DFT results

- O-deficient, Ca-doped monoclinic HfO2 (P21/c), 3.12% of cation sites holding Ca and 1.56% of O sites empty for charge neutrality, clamped to the polar phase's (001) plane at +1% biaxial strain, in its own lowest orientation, one quasi-random Hf31CaO63 cell: GGA-PBEsol (remark: not checked against measurements) energy relative to the polar Pca21 film -52.2 meV per formula unit
- polar orthorhombic (Pca21) Hf0.5Zr0.5O2 with La on 6.25% of the cation sites and compensating vacancies on 1.56% of the O sites, clamped to the polar phase's (001) plane at -1% biaxial strain, in its own lowest orientation, one quasi-random Hf15Zr15La2O63 cell: HSE06 on r2SCAN+rVV10 geometries (remark: not checked against measurements) energy relative to the polar Pca21 film 0.0 meV per formula unit
- antipolar o-Hf0.5Zr0.5O2 (Pbca) with Ce substituted at 6.25% of the cation sites, clamped to the polar phase's (111) plane at -2% biaxial strain, in its own lowest orientation, one quasi-random Hf15Zr15Ce2O64 cell: HSE06 on r2SCAN+rVV10 geometries (remark: not checked against measurements) energy relative to the polar Pca21 film -8.5 meV per formula unit
- Ca-substituted Pbca ZrO2 (antipolar orthorhombic), Ca/(all cations) = 3.12%, compensating O vacancy site fraction = 1.56%, clamped to the polar phase's (111) plane at +2% biaxial strain, in its own lowest orientation, one quasi-random Zr31CaO63 cell: GGA-PBEsol (remark: not checked against measurements) energy relative to the polar Pca21 film 1.1 meV per formula unit
- antipolar orthorhombic (Pbca) Hf0.5Zr0.5O2 with Ti on 6.25% of the cation sites, clamped to the polar phase's (001) plane at 0% biaxial strain, in its own lowest orientation, one quasi-random Hf15Zr15Ti2O64 cell: GGA-PBEsol (remark: not checked against measurements) energy relative to the polar Pca21 film -10.2 meV per formula unit
- tetragonal (P42/nmc) Hf0.5Zr0.5O2 with Ge on 6.25% of the cation sites, clamped to the polar phase's (001) plane at -1% biaxial strain, in its own lowest orientation, one quasi-random Hf15Zr15Ge2O64 cell: GGA-PBEsol (remark: the same calculation in r2SCAN+rVV10 missed its lab check) energy relative to the polar Pca21 film 8.6 meV per formula unit
- Sr-substituted Pbca ZrO2 (antipolar orthorhombic), Sr/(all cations) = 3.12%, compensating O vacancy site fraction = 1.56%, clamped to the polar phase's (111) plane at +1% biaxial strain, in its own lowest orientation, one quasi-random Zr31SrO63 cell: r2SCAN+rVV10 (remark: not checked against measurements) energy relative to the polar Pca21 film -7.2 meV per formula unit
- antipolar o-HfO2 (Pbca) with Si substituted at 6.25% of the cation sites, clamped to the polar phase's (111) plane at 0% biaxial strain, in its own lowest orientation, one quasi-random Hf30Si2O64 cell: r²SCAN (remark: not checked against measurements) energy relative to the polar Pca21 film 25.1 meV per formula unit